First-principles data

r2SCAN meta-GGA predicts that beryllium silicate [I-42d] has a formation energy of -2.94 eV/atom. In the lab, Be2SiO4 (phenakite, R-3) shows a formation enthalpy of -2143.1 kJ/mol (298 K).
r2SCAN meta-GGA gives lutetium hafnate [C2/m] a formation energy of -3.72 eV/atom.